DFT results

| Crystal | Symmetry | System | Functional | Remark | Mean electron mass [electron masses] | observed |
|---|---|---|---|---|---|---|
| Al₄Ga₂P₃Sb₃ | P4̄m2 | - | GGA-PBEsol | - | 0.12 | - |
| Pb₃STe₂ | Immm | -1.5% (010) biaxial strain | r²SCAN | doubtful | 0.17 | - |
| TeSO₄ | C2/c | - | r²SCAN | doubtful | 2.21 | - |
| Ar | Im3̄m | at a pressure of 2 GPa | HSE06+D3 | - | 0.52 | Ar (solid, Fm-3m) at ambient pressure: electron mass = 0.5 m_e (from Wannier series of Xe impurity, impurity exciton spectra) |
| CaMgMo2N6 | P1 | +2% biaxial strain in the (010) plane | vdW-DF | - | 0.76 | - |
| post-perovskite Al₂O₃ | - | at a pressure of 6 GPa | GLLB-SC | - | 0.42 | - |
| LaTlInYSe4 | P2/m | - | GGA-PBEsol | - | 0.65 | - |
| Y₂Mg₂O₅ | P6₃/mmc | - | GGA-PBEsol | - | 0.42 | - |
| Ba₂KO₆I | Fm3̄m | - | r²SCAN | - | 0.56 | - |
| Cd2HfTiO6 | R3 | -1.5% uniaxial strain along [0001] | HSE06 | - | 0.77 | - |
| AgInSe2 | P42/m | +0.5% uniaxial strain along [100] | HSE06 | - | 0.42 | - |
| C₁₂H₈AgN₅Te₃ | C2 | - | rVV10 | doubtful: the cell isn't fully relaxed | 2.44 | - |
| Na3CrH6 | C2/m | - | GGA-PBEsol | - | 0.87 | - |
| SnTl₂F₂Cl₄ | C2/m | +1% (001) biaxial strain | rev-vdW-DF2 | - | 0.84 | - |
| Mo₃S₃Se₂Te | Cm | - | rev-vdW-DF2 | doubtful | 0.62 | - |
| SnLi₂Te₃ | Cc | - | r²SCAN | - | 0.59 | - |
| Pb2CdO3 | I4/mmm | - | HSE06 | - | 0.48 | - |
| AlNaSiS₄ | I4̄ | - | GGA-PBEsol | doubtful: two programs disagree under PBEsol | 1.34 | - |
| C₂₀H₁₇N₃O₃ | P1 | - | MGGAC | doubtful | 4.99 | - |
| C₂H₉N₅S₇ | P1̄ | - | r²SCAN+D3(BJ) | doubtful | 3.03 | - |
| PbSrH₂O₂ClBr | P3m1 | uniaxial strain ∥ [112̄0]: +1.6% | LDA | - | 0.44 | - |
| Sb₂SO₆ | Ccce | - | GGA-PBEsol | - | 0.65 | - |
| TiPbTeO₆ | P6̄c2 | - | GGA-PBEsol | - | 0.60 | - |
| Al₃BAs₄ | R3m | - | HSE06 | - | 0.15 | - |
| tetragonal ZrSrO₃ | - | at a pressure of 6 GPa | GLLB-SC | - | 0.76 | - |
| Bi₂UO₆ | P3̄m1 | +1% (0001) biaxial strain | PBEsol+SOC | - | 7.53 | - |
| C₉H₇N₃OS | P1̄ | - | PBEsol+D3 | doubtful | 5.13 | - |
| Ca4ZnTe5 | R-3m | - | r²SCAN | - | 0.49 | - |
| CsBe4As3 | P4/mmm | +3% uniaxial strain along [001] | r²SCAN | - | 0.37 | - |
| SrTaH7 | P21/m | - | GGA-PBEsol | doubtful: two programs disagree under PBEsol | 2.31 | - |
| Tl6WO12 | R-3 | - | r²SCAN | - | 0.16 | - |
| ZnPb₅S₃Te₃ | P3m1 | - | GGA-PBEsol | doubtful: the gap is so narrow that the bands may be inverted | 0.19 | - |